[RPBE] near-interface Ge dangling-bond defect backed by one Ge and two Si at SiO2 on relaxed Si0.25Ge0.75(001), 0.9 Å into the Si0.25Ge0.75 from interface 1, total charge 0, reaction: Ge• + HCl → Ge-Cl + H (remark: one path at one site in one model; not checked against measurements): reaction energy from separated reactants to separated products = 1.63 eV